DFT results

As measured, unstrained CSi (3C, F-43m) has a smallest direct gap of 6.0 eV (298 K). 4H-CSi (+1.2% shear, axes [1-100] and [0001]) was studied in DD-r2SCANH, where its calculated smallest direct gap equals 4.680 eV.

Ta8V in I4/mmm was studied in MACE-MPA-0 (machine-learned potential), where its formation energy equals 0.02 eV/atom.

BaPbHf2O6 in Pmm2 was studied in PBEsol, where its volume equals 14.2 Å³/atom.

Within r2SCAN, I2Yb in Pnma is found to have a bulk modulus of 19 GPa.

Within r2SCAN, Nb6Fe7 in R-3m (on the lattice of Nb6V7) is found to have a density of states within about 0.4 eV of the Fermi level of 0.923 states/eV per atom, a spin polarisation near the Fermi level of 17.17 % and a largest spin moment on one atom of 2.866 μB.

Within PBEsol, GeLa2O7Ti in Cmc21 (+3% shear, axes [001] and [100]) (remark: doubtful) is found to have a hole mass (harmonic mean over directions) of 2.948 m_e.

Within HSE06+D3(BJ), C6H8Cl6Cu2N4 in P-1 (remark: not the ground state) is found to have a net magnetic moment of 0.08 μB/atom.

As2BaHfO8 in P-3m1 (constrained to the BaHfV2O8 lattice) was studied in r2SCAN, where its mean distance to the nearest neighbour equals 1.820 Å and its mean distance from the As site to its 4 nearest neighbours equals 1.696 Å.